{"formula": "C18H10O3NSF5", "sg": "P21", "case": "(001) surface", "xc": "r2SCAN+rVV10", "E_surf [J/m2]": 0.1}
{"formula": "Y10NiAl3", "sg": "P63/mmc", "case": "(21-30) surface", "xc": "DFT-r2SCAN", "E_surf [J/m2]": 1.1}
{"formula": "LiSrSb (100)", "sg": "Pnma", "xc": "DFT-r2SCAN", "E_surf [J/m2]": 0.7}
{"formula": "orthorhombic perovskite yttrium scandate (121)", "xc": "DFT-r2SCAN", "E_surf [J/m2]": 1.4}
{"formula": "TiW7 (100)", "sg": "P4/mmm", "xc": "DFT-r2SCAN", "E_surf [J/m2]": 3.4}
{"formula": "CaCoSi2 (101)", "sg": "P21/m", "case": "NSP calculation", "xc": "DFT-r2SCAN", "E_surf [J/m2]": 1.2}
{"formula": "Cs2LiBiF6 (111)", "sg": "Fm-3m", "xc": "DFT-r2SCAN", "E_surf [J/m2]": 0.2}
{"formula": "V6Mo5Al (100)", "sg": "Immm", "xc": "DFT-r2SCAN", "E_surf [J/m2]": 2.8}
{"formula": "Ga2Te3 (gallium(III) telluride)", "sg": "Cc", "case": "(021) slab", "xc": "r2SCAN+rVV10", "E_surf [J/m2]": 0.5}
{"formula": "Mg3Te2Se (101)", "sg": "Cc", "xc": "DFT-r2SCAN", "E_surf [J/m2]": 0.4}
{"formula": "SrBi6V4O20", "sg": "P-1", "case": "(010) surface", "xc": "DFT-r2SCAN", "remark": "perhaps lowered by a distortion", "E_surf [J/m2]": 0.6}
{"formula": "Ba2CaB6O12 (01-15)", "sg": "R-3", "xc": "DFT-r2SCAN", "E_surf [J/m2]": 0.5}
{"formula": "monoclinic aluminum niobate (010)", "xc": "DFT-r2SCAN", "E_surf [J/m2]": 1.1}
{"formula": "CaAu2Cd5 (121)", "sg": "Immm", "xc": "DFT-PBEsol", "E_surf [J/m2]": 0.7}
{"formula": "ilmenite-type zinc metagermanate (0001)", "sg": "R-3", "xc": "DFT-r2SCAN", "E_surf [J/m2]": 0.6}
{"formula": "V6GeP", "sg": "Pm-3", "case": "(210) surface", "xc": "DFT-r2SCAN", "E_surf [J/m2]": 2.6}